DFT results

crystal, space group, system, theory, remark, result
"Hf0.5Zr0.5O2:Mg (Pca2₁, 3.12% cation-site substitution, 1.56% of O sites vacant for charge balance)", -, "(111) film with εxx = εyy = -2% in the film plane, one Zr16Hf15MgO63 SQS supercell, all polar units switched together via the tetragonal phase", r²SCAN, the same calculation in r2SCAN+rVV10 missed its lab check; the tetragonal structure is distorted; real films switch at far lower fields, "ideal coercive field from the steepest point of the switching energy profile, forward 11.3 MV/cm; backward intrinsic coercive field (maximum-slope estimate from the switching path) 8.0 MV/cm"
HfSiO4, "I4_1/amd, no. 141", "B(i) migration, path: the lowest for long-range travel along one line, charge -1", r²SCAN, not checked against measurements, diffusion energy barrier 1.31 eV
gaseous Te(tBu)2, -, name: bis(tert-butyl)tellurium, PBE0-D3(BJ)//ωB97X-D3(BJ), not checked against measurements, vertical ionization energy 7.24 eV; adiabatic ionisation potential (AIP) 7.16 eV; adiabatic electron affinity (anion is a weakly bound complex of fragments) 0.17 eV; anion vertical detachment energy (anion consists of loosely bound fragments) 1.85 eV
gaseous Re(OH)4⁻, -, "triplet, anion of: tetrahydroxorhenium", r2SCAN-D4//ωB97X-D3(BJ), "the singlet is spin-contaminated, so the true gap is probably about twice this; a ground state's spin is unsure", relative electronic energy of the singlet (triplet = 0) 0.26 eV
amorphous InGaZnO4 of low density (5.53 g/cm³), -, "O atom (bonded to 2 In and 2 Zn; 3.06 Å from the defect) at interstitial H (charge -1; as a hydroxyl; nearest metals In at 2.5 Å, In at 2.7 Å, Zn at 2.7 Å, In at 2.7 Å and In at 2.9 Å)", HSE06 on r2SCAN geometries, "such values missed their lab check; a learned potential made the glass; metals trap two of the electrons, and in HSE06 such forms are almost never as stable as charge +1; includes a lasting rearrangement of the glass", C_Q(¹⁷O) -2.28 MHz
gas-phase reaction TiCp(NMe2)3 + HF → TiF(NMe2)3 + CpH, -, -, PBE0-D3(BJ), -, absolute value of the TS imaginary frequency 800 cm-1; internuclear distance of the partially broken F-H bond in the activated complex 1.169 Å; internuclear distance of the partially broken Ti-C bond in the activated complex 3.548 Å; forming C-H bond length in the transition state 1.394 Å; forming Ti-F bond length in the transition state 2.041 Å
Ni2Al3 intermetallic, "P-3m1, no. 164", "(11-21)-oriented surface, outer planes as cut: Al/Al/Ni/Al at depths of 0.0/0.6/0.9/1.2 Å, axes: 4.0 × 4.0 × 4.9 Å", optB88-vdW//rev-vdW-DF2, not checked against measurements, surface energy σ (at mid-range chemical potentials) 1.77 J m-2
fluorinated α-Al2O3(0001) with 15.3×10¹⁴ F/cm², -, "reaction Al* + 3 F* + 3 SiH4(g) → Al vacancy + AlH3(g) + 3 SiH3F(g) at a top Al atom (originally bonded to 3 O and 3 F), surface unit cell of 1.37 nm²", r2SCAN+rVV10, this method missed its lab check on which materials etch, overall reaction energy per removed atom 6.73 eV
hafnium zirconium oxide (HfZrO4), "Pc, no. 7", "Hf-site W (W(Hf)), net magnetization 3 μB (q = -1), 2 μB (q = -2)", DD-r2SCAN, one charge is never the lowest (negative U); such values missed their lab check, "vertical defect-to-conduction-band transition energy, initial charge -2 2.07 eV"
intermediate in the gas-phase ligand-exchange reaction WO2Cl2 + BH3 → WH(O)2Cl + BH2Cl, -, "singlet state, after bond formation but before bond cleavage", PW6B95-D3(BJ)//ωB97X-D3(BJ), not checked against measurements, enthalpy at 298 K with respect to the infinitely separated reactants -50.1 kJ mol⁻¹
amorphous indium-gallium oxide (1:1 In:Ga), -, "In atom (bonded to 6 O at 2.06 to 2.36 Å), pristine, quenched model 1", HSE06 on r2SCAN geometries, "such values missed their lab check, which had only other elements; a learned potential made the glass", ¹¹⁵In NQCC (C_Q) -250 MHz
"P42/nmc tetragonal Hf0.75Zr0.25O2, Sr on 6.25% of cation sites, compensating O vacancies on 3.12% of O sites", -, "fully relaxed Hf23Zr7Sr2O62 supercell, one special quasi-random structure", r2SCAN+rVV10, "the tetragonal cell is distorted, and is tetragonal only on average", effective coordination number of Sr 7.0; mean bond length around Sr 2.477 Å; effective coordination number of Hf 6.6; mean bond length around Hf 2.132 Å; effective coordination number of Zr 6.7; mean bond length around Zr 2.150 Å
the gas-phase dissociation FeF(CO)3 → Fe(CO)3 + F, -, -, PBE0-D3(BJ)//ωB97X-D3(BJ), not checked against measurements; a ground state's spin is unsure, bond dissociation energy (BDE) at 0 K 4.34 eV
"Rh(CH2CHCH2)(ads) → Rh(CH2CHCH)(ads) + H(ads) on Si-terminated RhSi(011) (MnP type, axes b < a < c)", -, -, r2SCAN+rVV10//rev-vdW-DF2, "the same calculation in rev-vdW-DF2 missed its lab check; the barrier may be too low, as DFT didn't follow the whole path", "intrinsic activation energy of the surface step, from the adsorbed reactant 1.26 eV"
adlayer of Cp on Si-terminated tetragonal MoSi2(112), -, 1.65 nm² surface supercell, rev-vdW-DF2, -, eΦ at an adsorbate coverage of 4.2 per nm² 4.53 eV; mean Bader charge per adsorbate at 4.2 per nm² -0.61 e; eΦ at an adsorbate coverage of 4.8 per nm² 4.45 eV; mean Bader charge per adsorbate at 4.8 per nm² -0.61 e
O-site N in amorphous In-Ga mixed oxide ([In]:[Ga] = 1:5), -, "O site, first coordination shell in the undefected structure: 3 Ga at 1.80, 1.85, 1.95 Å", r²SCAN, "a learned potential made the glass; not checked against measurements, and a related check on crystals missed; one site in one model", E(1+/1-) - E_VBM 0.88 eV